At the r2SCAN meta-GGA level, C solute at the (10-11)[1-210] symmetrical tilt grain boundary in hcp Ru (most stable interstitial site, one solute atom per 0.66 nm²) (remark: this method missed its lab check) shows an E_seg vs. interstitial solute in bulk Ru (E_seg < 0: segregation favored) of -0.45 eV.
At the r2SCAN meta-GGA level, interfacial C in the Ru(0001)/N-TiN(111) coincidence interface (N-terminated TiN) (substituting on the most open Ru site, one solute atom per 1.01 nm², matched at 16:13 surface cells, rotated by 13.9°, TiN strained by 0.3% and 0.3%) (remark: not checked against measurements; an idealized interface, with no sites tried inside the TiN; the solute relaxes over 1 Å off that site) shows an E_seg vs. interstitial solute in bulk Ru (E_seg < 0: segregation favored) of 1.84 eV.